First-principles data

We ran RPBE-D3//r2SCAN+rVV10 on bis(N,N'-diisopropylacetamidinato)iron adsorbed on α-cristobalite SiO2(101) with 4.9 single silanols per nm² (coverage 0.61 per nm², intact) (remark: the same calculation in r2SCAN+rVV10 missed its lab check) and found that its adsorption energy (negative if bound) is -1.10 eV.

When SiF4 on F-terminated monoclinic HfO2(-111), 18.3 F per nm² (coverage 0.76 per nm², intact) is calculated with RPBE-D3//r2SCAN+rVV10 (remark: not checked against measurements; the surface is metastable, as it has a lower form), the adsorption energy (negative if bound) is -0.12 eV.

When Ru(C6H6)(chd) adsorbed on Ru(0001) precovered with 7.5 O per nm² (1.59 nm² cell, chd: 1,3-cyclohexadiene) is calculated with RPBE//rev-vdW-DF2 (remark: the same calculation in rev-vdW-DF2 missed its lab check on clean surfaces), the adsorption energy E_ads (negative = bound) is 0.63 eV and the change in adsorption energy relative to the clean surface (positive = weaker binding) is 0.43 eV.

When ZrCl4 adsorbed on Si(110), with one H on each top Si atom (coverage 0.80 per nm², intact) is calculated with r2SCAN+rVV10 (remark: not checked against measurements), the adsorption energy (negative if bound) is -0.38 eV.

We ran RPBE-D3//r2SCAN+rVV10 on SiMe3Cl adsorbed on bare α-Al2O3(0001) (coverage 0.73 per nm², intact) (remark: not checked against measurements; at best metastable, as a reacted form is lower in r2SCAN+rVV10) and found that its adsorption energy (negative if bound) is -1.07 eV.

When Hf(NEt2)4 adsorbed on Mo(110), with half a layer of O in threefold hollows (2×1) (coverage 0.55 per nm², intact) is calculated with vdW-DF2 (remark: not checked against measurements; at best metastable, as a reacted form is lower in r2SCAN+rVV10), the adsorption energy (negative if bound) is -1.09 eV.